## Ni7GeSi16 [Fm-3m]
DFT-r2SCAN results
bulk modulus: 147 GPa